First-principles data

With r²SCAN+U, we obtain for Cr8Hf7VF48 (space group I4/mmm, tetragonal) a volume per atom of 16.8 A^3/atom. Calculations on KBa2Pt (space group P-3m1, trigonal) with r²SCAN+rVV10 yield a volume per atom of 51.5 A^3/atom. Calculations on Sc4RhCu3 (space group Pmmm, orthorhombic) with DFT-r2SCAN yield a volume per atom of 16.9 A^3/atom. With HSEsol, we obtain for PbMg11Cd4Te16 (space group I-42m) (no spin) a volume per atom of 34.1 A^3/atom.